Within harmonic transition-state theory on rev-vdW-DF2, the elementary step O3* ⟶ O2* + O* on a Ru(10-15) surface precovered with trimethylenemethane, C(CH2)3, at 2.2 nm⁻² (1.35 nm² cell, tmm: trimethylenemethane) (remark: this method missed its lab check on clean surfaces' barriers; the layer has a lower arrangement that the search missed; the layer rearranges into a higher form than its reference, and a lower one may exist; the search may have missed a lower arrangement of the layer; the barrier may be far too high, as the top wasn't joined to the reactant; any barrier to entering the layer is left out; no saddle, as the path falls straight to the products; further bonds break past the saddle) is found to have a base-10 logarithm of the reaction probability per incident gas molecule at 300 °C, if not blocked by the layer of 0.0.
the reaction Ir(acac)(CO)2* → Ir(acac)(CO)* + CO* on Ir(111) precovered with 11.2 Al per nm² (1.61 nm² cell, acac: acetylacetonate) was studied in harmonic transition-state theory on r2SCAN+rVV10//rev-vdW-DF2 (remark: the same calculation in rev-vdW-DF2 missed its lab check on clean surfaces' barriers; the surface itself rearranges; the search may have missed a lower arrangement of the layer; a lower path, on which other bonds change too, may exist; DFT didn't follow the whole path; may be too fast, as any rise to the separated fragments isn't counted), where its log10 of the fraction of gas-phase collisions with the surface that lead to reaction at 300 °C equals 0.0.